r2SCAN predicts that Sr2MgIr4Ge3 in P-4m2 has a density of states at the Fermi level of 0.35 per eV per atom.
r2SCAN gives Tl2NiNp3O12 in C2/m, no. 12 an energy separation to the next valence band of the same spin of 0.35 eV and a depth of the opposite-spin valence-band top below the VBM of 0.21 eV.
r2SCAN predicts that Y3Pt3Al8 in C2/m, no. 12 has an interband ε_2 at 3 eV of 14 and an interband ε_2 at 5 eV of 8.0.
r2SCAN shifted to the HSE06 gap gives Ba2Pt3O8 in C2/m a calculated E_onset − E_g of 0.17 eV, a direct absorption onset at α = 10 μm⁻¹ of 3.95 eV, a linear absorption coefficient (direct transitions, 589 nm) of 0.00 per μm and an ideal PCE at 0.5 μm absorber thickness (direct transitions only) of 8.0 %.
r2SCAN predicts that LaYMg2Au4 in R-3m, no. 166 has an ω_p of 4.97 eV, a √⟨v_F²⟩ of 5.88 ×10⁵ m/s, a ρ·λ of 13.3 ×10⁻¹⁶ Ω m², a lowest Drude plasma frequency of 3.88 eV, a ħω_p (max) of 5.44 eV and a best-axis ρλ of 11.4 ×10⁻¹⁶ Ω m².
r2SCAN+rVV10 predicts that PtRu2(NH3)10Cl10 in C2/m, no. 12 has a ΔE_hull of 46 meV/atom, a cohesive energy (E_coh) of 3.45 eV per atom, a mass density of 2.67 g/cm^3 and a formation energy per atom including spin-orbit coupling of -0.612 eV per atom.
r2SCAN gives YRuAl11 in C2/m a Re(ε) at 633 nm of -14 and an imaginary part of the dielectric constant at a wavelength of 633 nm of 30.
r2SCAN predicts that TiNbMn2 in P4/mmm, no. 123 has a R at λ = 450 nm of 59 %, a R at λ = 550 nm of 58 %, a R at λ = 633 nm of 55 % and a R at λ = 650 nm of 55 %.
r2SCAN gives W2Mn3Co in R-3m, no. 166 a formation enthalpy of 0.10 eV per atom.
HSE06 predicts that SrCrAmO4 in I4mm, no. 107 has a calculated lowest direct bandgap of 2.74 eV.
r2SCAN predicts that Nb3VIr4 in P2/m, no. 10 has a saturation magnetisation μ_0M_s of 0.074 T and a spin polarization at the Fermi level of 4 %.
r2SCAN predicts that Zr5AlSb3 in P6_3/mcm, no. 193 has an avg. Bader charge (Zr) of 1.06 e, an avg. Bader charge (Al) of -0.74 e and an avg. Bader charge (Sb) of -1.53 e.
r2SCAN gives Pd3Pt in I4/mmm, no. 139 a CIE 1976 lightness of 88, a CIELAB a* of 1, a b* coordinate in CIELAB colour space of 3 and a chroma (C*_ab) of 4.
r2SCAN gives HfZrMnRu in P4mm, no. 99 a Hf 5d electron count per atom (filled states) of 3.0, an occupied Hf 5d band centre relative to E_F of -2.45 eV, a Zr 4d electron count per atom (filled states) of 3.1, an occupied Zr 4d band centre relative to E_F of -2.32 eV, a Mn 3d electron count per atom (filled states) of 5.7 and an occupied Mn 3d band centre relative to E_F of -2.33 eV.
r2SCAN with spin–orbit coupling predicts that Cs4PdAs2S8 in P-1 has a spin-splitting energy ΔE (VB) of 0.00 meV, a valence-band spin-splitting constant of 0.00 eV Å, an energy separation of the spin-split conduction bands of 0.00 meV and a coefficient α of the linear-in-k spin splitting in the conduction band of 0.00 eV Å.
r2SCAN predicts that SrMg2PtSi in I4mm has an ω_p of 4.58 eV, a √⟨v_F²⟩ of 7.06 ×10⁵ m/s, a ρ·λ of 18.7 ×10⁻¹⁶ Ω m², a lowest Drude plasma frequency of 3.32 eV, a ħω_p (max) of 6.39 eV and a best-axis ρλ of 10.7 ×10⁻¹⁶ Ω m².